Simulation summary

At the vdW-DF3-opt2 level, cubic H₈N₂ClF in F-43m (remark: doubtful: the cell and its end members may not have kept one structure) shows an alloy formation enthalpy from the P-43m parent compounds H₄NF and H₄NCl of 41.51 meV per atom.